Calculated properties

TiNbRu₄Al₂(11-20) surface (R-3m, rhombohedral), slab thickness = 8.6 Å by GGA-PBEsol → surface energy per unit area 2.71 J/m2
SnGeSe₄ (P-3m1, trigonal) by PBE+D3(BJ) → electronic DOS in a window of about ±0.4 eV centered on the Fermi energy 0.241 states/eV per atom